PET-MAD-S 1.6 (machine-learned potential) predicts that Zr3MoW (Cmcm) has a bulk modulus of 92 GPa.
r2SCAN predicts that a neutral Pb vacancy (V_Pb) (site 1 of 3) in trigonal Pb3TiSn2O9 (P3m1) (30-atom supercell, elemental reference states) has a defect formation energy of 5.52 eV.
HSE06 predicts that neutral Ge on the Te site (Ge_Te) in cubic PdGeTe (P213) (24 atoms per supercell) has a density of states within about 0.4 eV of the Fermi level of 0.281 states/eV per atom.
r2SCAN predicts that N at the O position (N_O) (site 1 of 3) in orthorhombic GeGa2O4 (Ama2) (1 of 24 replaced) has a lattice constant a of 8.256 Å, a lattice constant b of 9.783 Å, a lattice constant c of 5.069 Å, a mean distance from the doped site to its 2 nearest neighbours of 1.874 Å and a change in volume per atom of -0.481 %.
WC predicts that the (10-10) surface of WNi2 (P6/mmm) (14.0 Å film) has a density of states within about 0.2 eV of the Fermi level of 0.838 states/eV per atom.
HSE06 predicts that monoclinic Cu8AgPd5In6Sn4 (Pm) has a density of states within about 0.4 eV of the Fermi level of 0.305 states/eV per atom.
r²SCAN+SOC gives a (010)-oriented surface of orthorhombic AuAg4Al (Cmmm) (d_slab = 18.8 Å) (remark: doubtful: the k-mesh, or the interpolation on it, may be too coarse) a work function of 4.33 eV.
HSEsol gives Al3B5N5P3 (Cm) a calculated band gap of 1.50 eV.
PBEsol predicts that the (010) surface of Ta11W (Cmmm) (20.8 Å film) has a surface energy of 2.63 J/m2.
rSCAN gives tolovkite (IrSbS) (P213) (remark: doubtful: it includes the strain energy of another functional's geometry) an energy of formation of -0.59 eV/atom.
r2SCAN predicts that Y at the Ag position (Y_Ag) in alpha′-Ag3In (Pm-3m) (1 of 24 replaced) has a density of states within about 0.4 eV of the Fermi level of 0.319 states/eV per atom.
DD-RSH-CAM predicts that BaYF5 (P4/mmm) has a calculated widest gap near the Fermi level of 11.91 eV and a calculated gap between filled and empty levels of 11.91 eV.